Simulation summary

At the rev-vdW-DF2//r2SCAN+rVV10 level, the reaction Zn(NMe3)* + NMe3(g) → Zn(NMe3)2* at a top Zn atom (originally bonded to 4 F and 1 O) on fluorinated hexagonal wurtzite (P6_3mc) ZnO(10-10) with 11.9 F/nm² (1.34 nm² supercell) (remark: not checked against measurements; a state may be metastable; the surface is metastable, as it has a lower form) shows a reaction energy for uptake of the ligand of -0.98 eV. According to harmonic transition-state theory on r2SCAN+rVV10//rev-vdW-DF2, the CH3C(CH3)N + O → CH3C(CH2)N + OH reaction with all species adsorbed on Mo(110) (remark: the same calculation in rev-vdW-DF2 missed its lab check on barriers) has a log10 of the forward rate constant in s⁻¹ at 200 °C, per site at unit coverages of -0.4, a log10 of the forward rate constant in s⁻¹ at 300 °C, per site at unit coverages of 1.9, a log10 of the forward rate constant in s⁻¹ at 400 °C, per site at unit coverages of 3.5 and a log10 of the reverse rate coefficient in s⁻¹ per surface site at 300 °C, for unit coverages of the reacting species of 5.8.